We ran DFT (PBE) on MoP (P-6m2) and found that its density of states within about 0.2 eV of the Fermi level is 0.404 states/eV per atom and its mean Fermi velocity is 6.046 10⁵ m/s.

When the (100) face of InPb4Te5 (I4/mmm) (4.5 Å thick film) is calculated with r2SCAN+SOC (remark: doubtful), the density of states within about 0.2 eV of the Fermi level is 0.176 states/eV per atom.